{"formula": "ZnLi2SiS4", "sg": "I-4", "xc": "DFT-r2SCAN", "total (electronic + ionic) dielectric constant": 7.1}
{"formula": "GaScSe2Te", "sg": "Imm2", "xc": "WC", "V/N [Å³ per atom]": 25.3}
{"formula": "CaBaSb", "sg": "P4/nmm", "xc": "DFT-PBEsol", "bulk elastic modulus [GPa]": 30}
{"formula": "PbHgCuAgTe4", "sg": "I-4", "xc": "DFT (LDA)", "near-Fermi-level density of states (DOS, window half-width ≈ 0.2 eV) [states/eV per atom]": 0.231}
{"formula": "ordered Mg0.2Zn0.8S0.2Se0.8", "sg": "R3m", "xc": "DFT-r2SCAN", "mh* (harmonic average over directions) [m_e]": 0.347}
{"formula": "Fe2LiSi", "sg": "Fm-3m", "xc": "HISS", "calculated bandgap energy [eV]": 0.00}
{"formula": "Sr3Ga2O6", "sg": "I4/mmm", "xc": "DFT (LDA)", "mh* (harmonic average over directions) [m_e]": 1.064, "GH [GPa]": 62.68, "VRH-averaged elastic modulus E [GPa]": 163.0, "elastic tensor component C11 [GPa]": 200.9, "elastic tensor component C12 [GPa]": 151.1}
{"formula": "Sn4AsI2Br3", "sg": "C2/m", "xc": "mBEEF", "mh* (harmonic average over directions) [m_e]": 0.160}